[r2SCAN+rVV10] adsorbed ReF6 on hydroxylated alpha-Al2O3(0001), 15.3 bridging OH/nm², coverage 0.73 × 10¹⁴ cm⁻², molecular state (remark: not checked against measurements; a bond of the surface opens): adsorption energy (negative if bound) = -1.24 eV
[rev-vdW-DF2] Ni(acac)2 adsorbed on Ni/Si-terminated NiSi(111) precovered with 2.6 H per nm², 1.54 nm² cell, acac: acetylacetonate (remark: this method missed its lab check on clean surfaces): adsorption energy (negative if bound) = -2.00 eV
[HSE06-D3//r2SCAN+rVV10] Mo(NtBu)2(NMe2)2 adsorbed on amorphous SiO2 with 4.1 Si-CH3 per nm², coverage 0.34 × 10¹⁴ cm⁻², molecular state (remark: not checked against measurements; one small patch, and a learned potential made the glass): adsorption energy (negative if bound) = -1.02 eV
[RPBE-D3//r2SCAN+rVV10] SiH4 adsorbate on a clean AlN(10-10) substrate, coverage 1.08 × 10¹⁴ cm⁻², molecular state (remark: not checked against measurements; at best metastable, as a reacted form is lower in r2SCAN+rVV10): adsorption energy (negative if bound) = -0.54 eV
[r2SCAN+rVV10] SiH3(NMe2) adsorbed on hydroxylated wurtzite ZnO(0001), with 5.6 bridging OH per nm², coverage 0.92 × 10¹⁴ cm⁻², molecular state (remark: not checked against measurements; the slab has an unscreened polarization field; a bond of the surface opens): adsorption energy (negative if bound) = -1.84 eV
[ωB97M-V//r2SCAN+rVV10] CF adsorbed on bare Ge(100), with buckled dimers (p(2×2)), coverage 0.78 per nm², intact (remark: the same calculation in r2SCAN+rVV10 missed its lab check; at best metastable, as a reacted form is lower in r2SCAN+rVV10): adsorption energy (negative if bound) = -2.10 eV
[vdW-DF2] ZrCp(NMe2)3 adsorbed on bare Rh(111), coverage 1.01 × 10¹⁴ cm⁻², molecular state (remark: the same calculation in r2SCAN+rVV10 missed its lab check): adsorption energy (negative if bound) = -1.65 eV
[rev-vdW-DF2] Hacac adsorbed on Mo(110), Hacac: acetylacetone (enol) (remark: this method missed its lab check): adsorption energy (negative if bound) = -2.56 eV, formation energy (against CH4(g), H2O(g) and H2(g)) = 2.74 eV
[ωB97M-V//r2SCAN+rVV10] Cr(CO)6 adsorbed on the (0001) face of β-Si3N4 carrying 6.0 × 10¹⁴ cm⁻² NH2 and 6.0 × 10¹⁴ cm⁻² NH, coverage 0.67 × 10¹⁴ cm⁻², molecular state (remark: not checked against measurements): adsorption energy (negative if bound) = -0.45 eV
[RPBE//rev-vdW-DF2] Cu(hfac)(vtms) adsorbed on Cu(111), hfac: hexafluoroacetylacetonate, vtms: vinyltrimethylsilane, SiC5H12 (remark: the same calculation in rev-vdW-DF2 missed its lab check): adsorption energy (negative if bound) = 0.81 eV, formation energy (against Cu(s), CH4(g), SiH4(g), H2O(g), HF(g) and H2(g)) = 15.94 eV
[RPBE//rev-vdW-DF2] SiH2Cl2 adsorbed on Sc/Si-terminated ScSi(010) (axes c < a < b) (remark: the same calculation in rev-vdW-DF2 missed its lab check; some starts fell apart, so it may be short-lived): adsorption energy (negative if bound) = -1.57 eV, formation energy (against HCl(g), SiH4(g) and H2(g)) = -2.99 eV
[HSE06-D3//r2SCAN+rVV10] HBr adsorbed on diamond(100)-(2×1), with one H on each dimer atom, coverage 0.99 per nm², intact (remark: not checked against measurements): adsorption energy (negative if bound) = -0.19 eV